First-principles data

[r2SCAN+rVV10] bare (100) face of TiN, reaction [C5H7O2]* + WCl5 → Cl* + [C5H7O2]WCl4* at a full inhibitor layer of acetylacetone (enol) (bound by Hacac → C5H7O2* + ½ H2; 3.4 per nm²), 1.78 nm² cell: Bader charge of the reacting Ti atom at the transition state = 1.93 e, Bader charge of the reacting O atom at the transition state = -1.18 e, Bader charge of the reacting W atom at the transition state = 2.04 e, Bader charge of the reacting Cl atom at the transition state = -0.65 e